tetragonal AgZnCaSi$_{2}$ (space group I$\bar{4}$m2, tetragonal) / DFT (r2SCAN) / out-of-plane (c-axis) ρλ product: 20.51 10⁻¹⁶ Ω m²
tetragonal Cd$_{2}$AsCl (space group I$\bar{4}$2d, tetragonal) / hybrid DFT (HSE06) / computed bandgap energy: 1.38 eV